First-principles data

ordered Ga0.875Al0.125As (F-43m, No. 216), substitutional Bi impurity at the Ga site, an ordered alloy, on the 4a site with 4 As neighbours at a mean 2.46 Å, with the pure elements as reservoirs / r2SCAN with HSE06 band edges (remark: not checked against measurements) / defect formation enthalpy with the Fermi energy at midgap: 2.55 eV / ground-state defect charge for EF − EV = Eg/2: 1 e
tellurantimony (antimony telluride), substitutional Se impurity at the Te site, on the 3a site with 6 Sb neighbours at a mean 3.17 Å, with the pure elements as reservoirs / HSE06 hybrid DFT (remark: an unsure finite-size correction; not checked against measurements) / defect formation enthalpy with the Fermi energy at midgap: -0.17 eV / ground-state defect charge for EF − EV = Eg/2: 0.00 e / formation energy at the VBM for charge state 0: -0.17 eV
MgZn3Se4 (P-43m), Si on Se's site, an ordered alloy, with the pure elements as reservoirs / r2SCAN with HSE06 band edges (remark: not checked against measurements) / defect formation enthalpy with the Fermi energy at midgap: 4.51 eV / ground-state defect charge for EF − EV = Eg/2: 0.00 e
orthorhombic antimony trisulfide, substitutional Mo impurity at the Sb site, on the 4c site with 5 S neighbours at a mean 2.70 Å, with the pure elements as reservoirs / r2SCAN+rVV10 with HSE06 band edges (remark: not checked against measurements) / defect formation enthalpy with the Fermi energy at midgap: -0.12 eV / ground-state defect charge for EF − EV = Eg/2: 0.00 e
ordered Ga0.75Al0.25P (P-43m, No. 215), substitutional Sb impurity at the Al site, an ordered alloy, with the pure elements as reservoirs / rev-vdW-DF2 with HSE06 band edges (remark: not checked against measurements) / defect formation enthalpy with the Fermi energy at midgap: 3.37 eV / ground-state defect charge for EF − EV = Eg/2: 1 e
luzonite-type Ga0.75Al0.25As, substitutional Pd impurity at the Al site, an ordered alloy, in the growth that favours it most, with chemical potentials relative to the elements of -0.75 eV for Pd and -1.11 eV for Al / r2SCAN with HSE06 band edges (remark: not checked against measurements) / defect formation enthalpy with the Fermi energy at midgap: 2.01 eV
ordered AlSb0.125As0.875 (F-43m, No. 216), interstitial Mg, an ordered alloy, with the pure elements as reservoirs / r2SCAN with HSE06 band edges (remark: a lower state may be missing; not checked against measurements) / defect formation enthalpy with the Fermi energy at midgap: 0.98 eV / ground-state defect charge for EF − EV = Eg/2: 2 e
BiSbTe3 (P2/m), Li on Bi's site, an ordered alloy, with the pure elements as reservoirs / HSE06 hybrid DFT (remark: an unsure finite-size correction; not checked against measurements) / defect formation enthalpy with the Fermi energy at midgap: -1.21 eV / ground-state defect charge for EF − EV = Eg/2: -2 e / formation energy at the VBM for charge state -2: -0.57 eV
zinc-blende cadmium telluride (F-43m, No. 216), substitutional Br impurity at the Te site, with the pure elements as reservoirs / rev-vdW-DF2 with HSE06 band edges (remark: not checked against measurements) / defect formation enthalpy with the Fermi energy at midgap: -0.34 eV / ground-state defect charge for EF − EV = Eg/2: 1 e
lead zirconate (PbZrO3) (Pbam, No. 55), interstitial Co, with the pure elements as reservoirs / r2SCAN with HSE06 band edges (remark: a lower state may be missing; not checked against measurements) / defect formation enthalpy with the Fermi energy at midgap: 1.08 eV / ground-state defect charge for EF − EV = Eg/2: 2 e
ordered Ga0.25Al0.75P (P-43m, No. 215), interstitial Co, an ordered alloy, with the pure elements as reservoirs / HSE06 hybrid DFT (remark: a lower state may be missing; a hybrid suits this metal reservoir poorly; not checked against measurements) / defect formation enthalpy with the Fermi energy at midgap: 0.80 eV / ground-state defect charge for EF − EV = Eg/2: 1 e / formation energy at the VBM for charge state +1: -0.35 eV / formation energy at the VBM for charge state 0: 1.73 eV
ordered AlSb0.75As0.25 (P-43m, No. 215), interstitial Ru, an ordered alloy, with the pure elements as reservoirs / HSE06 hybrid DFT (remark: a lower state may be missing; a hybrid suits this metal reservoir poorly; not checked against measurements) / defect formation enthalpy with the Fermi energy at midgap: 1.36 eV / ground-state defect charge for EF − EV = Eg/2: 0.00 e / formation energy at the VBM for charge state +2: 0.45 eV / formation energy at the VBM for charge state +1: 0.73 eV / formation energy at the VBM for charge state 0: 1.36 eV
ordered AlSb0.5As0.5 (P-4m2, No. 115), interstitial Fe, an ordered alloy, with the pure elements as reservoirs / rev-vdW-DF2 with HSE06 band edges (remark: a lower state may be missing; not checked against measurements) / defect formation enthalpy with the Fermi energy at midgap: 1.91 eV / ground-state defect charge for EF − EV = Eg/2: 1 e
silicon carbodiimide nitride (Si2CN4) (Aea2, No. 41), interstitial B, with the pure elements as reservoirs / r2SCAN with HSE06 band edges (remark: a lower state may be missing; not checked against measurements) / defect formation enthalpy with the Fermi energy at midgap: 2.39 eV / ground-state defect charge for EF − EV = Eg/2: 1 e
cubic gallium antimonide, substitutional Br impurity at the Sb site, with the pure elements as reservoirs / HSE06 hybrid DFT (remark: an unsure finite-size correction; not checked against measurements) / defect formation enthalpy with the Fermi energy at midgap: 1.16 eV / ground-state defect charge for EF − EV = Eg/2: 2 e / formation energy at the VBM for charge state +2: 0.28 eV / formation energy at the VBM for charge state +1: 0.85 eV
rutile germanium dioxide, interstitial Ag, with the pure elements as reservoirs / HSE06 hybrid DFT (remark: a lower state may be missing; not checked against measurements) / defect formation enthalpy with the Fermi energy at midgap: 6.71 eV / ground-state defect charge for EF − EV = Eg/2: 1 e / formation energy at the VBM for charge state +3: 2.51 eV / formation energy at the VBM for charge state +2: 3.18 eV / formation energy at the VBM for charge state +1: 4.82 eV
ferroelectric lithium tantalate (R3c, No. 161), substitutional Bi impurity at the Ta site, with the pure elements as reservoirs / rev-vdW-DF2 with HSE06 band edges (remark: not checked against measurements) / defect formation enthalpy with the Fermi energy at midgap: 7.95 eV / ground-state defect charge for EF − EV = Eg/2: 0.00 e
ordered GeSe0.25S0.75 (P-1, No. 2), substitutional As impurity at the Se site, an ordered alloy, with the pure elements as reservoirs / rev-vdW-DF2 with HSE06 band edges (remark: not checked against measurements) / defect formation enthalpy with the Fermi energy at midgap: 0.87 eV / ground-state defect charge for EF − EV = Eg/2: -1 e
corundum-type gallium oxide, interstitial Ag, with the pure elements as reservoirs / rev-vdW-DF2 with HSE06 band edges (remark: a lower state may be missing; not checked against measurements) / defect formation enthalpy with the Fermi energy at midgap: 5.30 eV / ground-state defect charge for EF − EV = Eg/2: 1 e
ordered Mg0.75Cd0.25Te (P-43m, No. 215), substitutional Ge impurity at the Te site, an ordered alloy, with the pure elements as reservoirs / rev-vdW-DF2 with HSE06 band edges (remark: not checked against measurements) / defect formation enthalpy with the Fermi energy at midgap: 3.43 eV / ground-state defect charge for EF − EV = Eg/2: 0.00 e
rhombohedral Bi2Te3 (R-3m), interstitial Ti, with the pure elements as reservoirs / rev-vdW-DF2 with HSE06 band edges (remark: a lower state may be missing; not checked against measurements) / defect formation enthalpy with the Fermi energy at midgap: -0.16 eV / ground-state defect charge for EF − EV = Eg/2: 3 e
galena (lead sulfide), substitutional Ir impurity at the Pb site, with the pure elements as reservoirs / HSE06 hybrid DFT (remark: a hybrid suits this metal reservoir poorly; not checked against measurements) / defect formation enthalpy with the Fermi energy at midgap: 1.73 eV / ground-state defect charge for EF − EV = Eg/2: 1 e / formation energy at the VBM for charge state +1: 1.33 eV
zinc orthostannate (Zn2SnO4) (P4_122, No. 91), substitutional W impurity at the Sn site, with the pure elements as reservoirs / r2SCAN with HSE06 band edges (remark: not checked against measurements) / defect formation enthalpy with the Fermi energy at midgap: -2.53 eV / ground-state defect charge for EF − EV = Eg/2: 2 e
tetragonal perovskite lead titanate, substitutional Ag impurity at the Pb site, with the pure elements as reservoirs / r2SCAN with HSE06 band edges (remark: not checked against measurements) / defect formation enthalpy with the Fermi energy at midgap: 2.07 eV / ground-state defect charge for EF − EV = Eg/2: -1 e